Calculated properties

According to HSE03, the (11-20) surface of KScSeTe (space group R3m) (6.1 Å film) has an ionization potential of 4.58 eV.
At the PBEsol level, Ta₅Nb₄Pt (space group P4/mmm) (remark: without LO-TO splitting) shows a top zone-centre optical mode of 218 cm-1.
At the PBEsol level, MgCu₂In (space group P6₃/mmc) shows a lowest Γ-point phonon frequency excluding acoustic modes (imaginary reported as negative) of 66.34 cm-1.
According to PBEsol+D3(BJ), the (101̄0) facet of SrAu₂Cu (space group R3̄m) (7.7 Å thin film) (remark: doubtful: it includes the strain energy of another functional's geometry) has a surface energy γ of 1.42 J m⁻².
According to r2SCAN, the (100) surface of ScRhAu2 (space group I4/mmm) (3.9 Å film) has a surface energy γ of 1.51 J m⁻².
At the HSE06 level, Zn_Y⁰ (next to 4 Cu, 3 Ga and 1 Zn) in Y₄Cu₂ZnGa (space group R3̄m) (32-atom simulation cell, with respect to the elemental phases) (remark: doubtful: it includes the strain energy of another functional's geometry) shows an E_form of 1.00 eV.
At the r2SCAN+rVV10 level, the (110) surface of Ru3Ir2NiAl2 (space group P4/mmm) (3.9 Å film) shows an electronic density of states near the Fermi level (within about 0.2 eV) of 1.539 states/eV per atom.
According to r2SCAN+SOC, Hf_V⁰ (site 2 of 2) in HfV₃C₄ (space group R3̄m) (32-atom simulation cell, with respect to the elemental phases) (remark: doubtful: it includes the strain energy of another functional's geometry) has an E_form of -0.50 eV.
According to PBEsol, a free-standing 2D crystal of HfZrS₂Se₂ has an ionization potential of 5.71 eV.
According to HSE06, the (100) facet of Ti₅Au₂Al (space group I4/mmm) (10.0 Å thin film) (remark: doubtful: it includes the strain energy of another functional's geometry) has a surface energy γ of 1.83 J m⁻².
At the r2SCAN+D3(BJ)-ATM level, Sc substituting for Y in Y2Si2O7 (space group P21/m) (1 in 8) shows a substitution energy of 0.88 eV.
At the SCAN+rVV10 level, the (110) facet of Sr₂CaBN₃ (space group P4/mmm) (13.0 Å thin film) shows an E_vac − E_CBM of 1.52 eV.